1. reaction HCOOH* → HCO* + OH* on Ru(0001) precovered with 1.3 cod per nm², 1.59 nm² cell, cod: 1,5-cyclooctadiene: harmonic transition-state theory on rev-vdW-DF2 (remark: this method missed its lab check on clean surfaces' barriers) log10(k_1/s⁻¹), forward step, T = 200 °C 10.7, log10(k_1/s⁻¹), forward step, T = 300 °C 10.9, log10(k_1/s⁻¹), forward step, T = 400 °C 11.1, 300 °C reverse rate constant per site at unit coverages, log10(k/s⁻¹) 6.3
2. p(2×2)-O/Ir(111) (0.25 ML, fcc hollow), Cl atom (bonded to Ir of the surface; one of 3 alike) of reacted SnCl4 (split into ClSn (on Ir) and 3 × Cl (on Ir)), coverage 0.98 × 10¹⁴ cm⁻²: RPBE ΔSCF on r2SCAN+rVV10 geometries (remark: its lab check passed, but had no case like this; other products may be lower) binding energy of the Cl 2p3/2 photoemission line (zero at the Fermi level, calibrated using one measured line) 197.41 eV
3. SiCl₂N(CH₃)₂(ads) → N(CH₃)₂(ads) + SiCl₂(ads) on Mo/Si-terminated t-MoSi₂(110): harmonic transition-state theory on optB88-vdW//rev-vdW-DF2 (remark: the same calculation in rev-vdW-DF2 missed its lab check on barriers) log10(k_1/s⁻¹), forward step, T = 200 °C 3.4, log10(k_1/s⁻¹), forward step, T = 300 °C 5.2, log10(k_1/s⁻¹), forward step, T = 400 °C 6.4, 300 °C reverse rate constant per site at unit coverages, log10(k/s⁻¹) 6.9
4. MoF6 adsorbed on bare monoclinic HfO2(001), coverage 0.95 per nm², intact: ωB97M-V//r2SCAN+rVV10 (remark: not checked against measurements; partly dissociated, with a bond stretched by over 18%; the surface is metastable, as it has a lower form; at best metastable, as a reacted form is lower in r2SCAN+rVV10; a bond of the surface opens) E_ads (negative for stable adsorption) -3.19 eV
5. amorphous In-Ga-Zn-O (In:Ga:Zn = 3:2:1), O atom (bonded to 2 In and 2 Zn; 3.31 Å from the defect) at an O vacancy (charge 0; the missing O was bonded to 1 In and 2 Ga; nearest metals Ga at 1.5 Å, In at 1.9 Å, Ga at 2.2 Å, Ga at 3.4 Å and Ga at 3.5 Å): r2SCAN (remark: such values missed their lab check; a learned potential made the glass) ¹⁷O quadrupole coupling C_Q (eQV_zz/h) -2.64 MHz, asymmetry parameter η of the electric field gradient tensor 0.48
6. wurtzite AlN (P63mc), vanadium (V, which isn't a vacancy) on Al's site, charge 0, spin 1, about C3v symmetry, nucleus: Al with 4 N at 1.88 to 1.90 Å, 3.12 Å from the atom with the most spin, mean of 3 alike: HSE06 (remark: the isotropic part lacks core polarization) smallest-magnitude principal value of the ²⁷Al hyperfine tensor 3.31 MHz, aluminum-27 A-tensor principal value ranked second by magnitude 3.68 MHz, ²⁷Al principal hyperfine constant A_ii (largest in magnitude) 5.34 MHz
7. protolytic elimination of HCl from BCl₃ + (CH₃)₃CNH₂ to form BCl₂NHC(CH₃)₃ in the gas phase: ωB97M-V//ωB97X-D3(BJ) (remark: this method missed its lab check on activation energies) enthalpy of the singlet transition state relative to the separated reactants at 298 K 1.5 kJ/mol
8. amorphous GeSe, reaction Ge-Se + HF → Ge-F + H-Se of one molecule with one Ge-Se bond, at one 2.55 Å bond picked for a low transition state, with the attacked Ge bonded to 2 Se, and the leaving Se to 2 Ge at an angle of 107° to the bond: rev-vdW-DF2 on r2SCAN+rVV10 geometries (remark: not checked against measurements; a learned potential made the glass) pre-reactive complex energy relative to the separated reactants (free molecule and empty glass) -0.26 eV
9. amorphous ternary oxide containing indium and gallium in a mole ratio of 2 to 1, O atom (bonded to 3 In and 1 Ga at 2.03 to 2.31 Å), pristine, quenched model 6: LAK on r2SCAN geometries (remark: such values missed their lab check; a learned potential made the glass) ¹⁷O quadrupole coupling C_Q (eQV_zz/h) 2.07 MHz
10. reaction iPr-dad* → CH3CH(CH2)NCHCHNCH(CH3)CH3* + H* on Al-terminated NiAl(100), iPr-dad: 1,4-diisopropyl-1,4-diazabutadiene: r2SCAN+rVV10//rev-vdW-DF2 (remark: the same calculation in rev-vdW-DF2 missed its lab check) E_a from the adsorbed reactant 1.30 eV, saddle-point energy with respect to the gaseous reactant -3.17 eV
11. amorphous In-Ga-Zn-O (In:Ga:Zn = 10:1:1), In atom (bonded to 4 O and 1 H; to 5 O without the defect; 2.02 Å from the defect) at an O vacancy holding one H (charge +1; as H on metal; the missing O was bonded to 4 In; nearest metals In at 2.1 Å, In at 2.1 Å, In at 2.5 Å, In at 2.9 Å and Zn at 3.7 Å): HSE06 on r2SCAN geometries (remark: such values missed their lab check, which had only other elements; a learned potential made the glass) indium-115 quadrupolar coupling C_Q 419 MHz
12. amorphous In-Ga oxide (In:Ga = 1:5), In atom (neighbours O at 2.11, 2.14, 2.14, 2.16, 2.17 and 2.35 Å; nearest metal Ga at 3.10 Å), defect-free, quenched sample 4: HSE06 ΔSCF on r2SCAN geometries (remark: not checked against measurements; a learned potential made the glass) In 3d core-level shift (CLS) from the mean In binding energy in the pristine film -0.52 eV
13. Ta on Hf's site near the interface of monoclinic HfO2(001) on amorphous SiO2, 1.0 Å into the monoclinic HfO2 from interface 2, at a site bonded to 7 O: HISS (remark: one site in one model; the same calculation in HSE06 missed its lab check) ε(+1/0) − E_VBM (monoclinic HfO₂) 5.40 eV, ε(0/-1) − E_VBM (monoclinic HfO₂) 6.46 eV
14. SiC (P63mc), Nb on Si's site at the C core of the basal 90° Shockley partial, 4H polytype, Burgers vector 1/3⟨1-100⟩, line along ⟨11-20⟩, glide plane (0001), core structure: glide set, with the single-period reconstruction, one defect per 12.3 Å of line: HSE06 on r2SCAN geometries (remark: not checked against measurements) equilibrium charge state q at the dislocation core for E_F = E_VBM + E_g/2 0.00 e, lowest-formation-energy charge state in the bulk crystal, E_F at midgap 1 e, charge transition level ε(+1/0) at the dislocation core, relative to the bulk VBM 1.55 eV, charge transition level ε(0/-1) at the dislocation core, relative to the bulk VBM 1.61 eV, charge transition level ε(+1/0) in the bulk, relative to the VBM 2.09 eV, charge transition level ε(0/-1) in the bulk, relative to the VBM 2.82 eV
15. epitaxial Al₀.₂₅Ga₀.₇₅N on GaN(0001) with no misfit strain relaxation, Ga atom (bonded to 3 N at 1.91 to 1.93 Å and 1 O at 2.03 Å; bonded to the added O; 1.0 Å into the GaN from the interface at the Ga face (0001) of GaN) at an N vacancy with added O (charge +1; 1.6 Å into the GaN from the interface at the Ga face (0001) of GaN) in a stack: HSE06 (remark: one small model of the interface; the alloy is an ordered stand-in) ground-state IAO charge of Ga 0.90 e
16. surface reaction SiF₂CH₃(a) → CH₃(a) + SiF₂(a) on ZrSi₂(021) terminated by Si (cell with c < a < b): harmonic transition-state theory on optB88-vdW//rev-vdW-DF2 (remark: the same calculation in rev-vdW-DF2 missed its lab check on barriers) log10(k_1/s⁻¹), forward step, T = 200 °C -4.8, log10(k_1/s⁻¹), forward step, T = 300 °C -1.7, log10(k_1/s⁻¹), forward step, T = 400 °C 0.4, 300 °C reverse rate constant per site at unit coverages, log10(k/s⁻¹) -2.5
17. bare Si(100), with buckled dimers (p(2×2)), one impact of a neutral 5 eV F atom, incident along the normal, aimed at a point 0.1 Å from the highest Si atom, on a line that passes 0.10 Å from Si at the top and 1.82 Å from Si 1.4 Å below the top, slab at 0 K, depths below the host's highest atom, negative above it: r2SCAN molecular dynamics (remark: one trajectory, not a mean) distance between the projectile and the closest atom at time 94.4 fs 3.43 Å, distance between the projectile and the closest atom at time 127.4 fs 2.78 Å, distance between the projectile and the closest atom at time 169.5 fs 1.73 Å, distance between the projectile and the closest atom at time 217.5 fs 1.56 Å, distance between the projectile and the closest atom at time 237.3 fs 1.84 Å, distance between the projectile and the closest atom at time 297.3 fs 1.59 Å
18. RuAl (Pm-3m), (311) surface, 16.2 Å slab, relaxed in the 1×1 cell, cut between atomic planes 0.45 Å apart, with Ru outermost on one side and Al on the other: r2SCAN (remark: r2SCAN probably overstates the clean faces' magnetism) electron work function (on the side cut with Ru outermost) 4.44 eV, electron work function (on the side cut with Al outermost) 4.26 eV
19. OH adsorbed on Mo(110) precovered with 10.7 CO per nm², 1.12 nm² cell: rev-vdW-DF2 (remark: this method missed its lab check on clean surfaces) reaction energy of formation from gaseous H₂O and gaseous H₂ -0.91 eV, coverage-induced change in adsorption energy from the clean surface (positive if weaker) 0.51 eV
20. clean Si(001)-(2×1) with a single subsurface As dopant atom just under the site, reaction SiH2Cl2(g) → SiHCl2* + H* (dissociative adsorption) at the two atoms of one dimer (bare Si and bare Si), 2.36 nm² surface cell: transition-state theory on HSE06-D3(BJ)//r2SCAN+rVV10 (remark: r2SCAN+rVV10 missed its lab check on barriers; its electronic state is in doubt) log10 k (s⁻¹) for barrier crossing from the adsorbed state, 400 °C 8.2, log10 k (s⁻¹) for barrier crossing from the adsorbed state, 600 °C 9.0
21. amorphous In-Ga-Zn oxide (In:Ga:Zn = 5:1:3), O atom (bonded to 2 In, 1 Ga and 1 Zn; 2.60 Å from the defect) at an O vacancy holding one H (charge -1; as H on metal; the missing O was bonded to 3 In and 1 Zn; nearest metals In at 1.6 Å, In at 2.0 Å, Zn at 2.1 Å, In at 2.7 Å and In at 3.4 Å): HSE06 on r2SCAN geometries (remark: such values missed their lab check; a learned potential made the glass; it may ionize in a larger cell; metals trap two of the electrons, and in HSE06 such forms are almost never as stable as charge +1) ¹⁷O quadrupole coupling C_Q (eQV_zz/h) -2.42 MHz
22. amorphous In-Ga-Zn-O (In:Ga:Zn = 1:3:6), O atom (bonded to 2 In and 2 Zn; 2.69 Å from the defect) at an O vacancy holding one H (charge +1; as H on metal; the missing O was bonded to 3 In and 1 Zn; nearest metals In at 2.2 Å, In at 2.5 Å, Zn at 2.5 Å, In at 2.5 Å and In at 3.0 Å): r2SCAN (remark: such values missed their lab check; a learned potential made the glass) ¹⁷O quadrupole coupling C_Q (eQV_zz/h) -1.69 MHz, asymmetry parameter η of the electric field gradient tensor 0.38
23. hydroxylated α-cristobalite SiO₂(101) (single silanols, 4.9 OH/nm²), surface O atom (bonded to H and Si, and to Sr of the adsorbate; 0.4 Å below the adsorbate-free surface's top heavy atom) beside intact adsorbed Sr(C5Me5)2, coverage 0.61 × 10¹⁴ cm⁻²: r2SCAN+rVV10 (remark: at best metastable, as a reacted form is lower) length of the O–H bond 1.01 Å, length of the O–Si bond 1.62 Å, O–Sr bond length to the adsorbate 2.79 Å
24. ferroelectric lithium tantalate, bismuth atom occupying a lithium lattice site, under the most favourable growth conditions for the dopant, Δμ_Bi = 0 eV and Δμ_Li = -2.63 eV relative to the elemental phases: r2SCAN with HSE06 band edges (remark: an unsure finite-size correction; not checked against measurements) charge-state +4 formation energy (E_F at the VB maximum) -8.44 eV